{"formula": "corundum (alumina)", "case": "lead-on-aluminum substitution, q = 0, S = 1/2, approximately C3 symmetry", "xc": "HSE06", "net spin on all the Al atoms [electrons]": 0.00, "net spin on all the O atoms [electrons]": 0.66, "net spin on all the Pb atoms [electrons]": 0.34}
{"formula": "w-aluminum nitride", "case": "titanium-on-aluminum substitution neighboring a calcium-on-aluminum substitution, q = -1, S = 1/2, approximate Cs symmetry", "xc": "DD-PBE0 on HSE06 geometries", "net spin on all the Al atoms [electrons]": 0.05, "net spin on all the Ca atoms [electrons]": 0.00, "net spin on all the N atoms [electrons]": 0.08, "net spin on all the Ti atoms [electrons]": 0.87}